According to TM, WMn₂Pt in P4/mmm (remark: doubtful) has an atomic volume of 13.6 Å³ per atom. According to OFR2, Ta₃Se in Pm3̄n has an atomic volume of 17.0 Å³ per atom.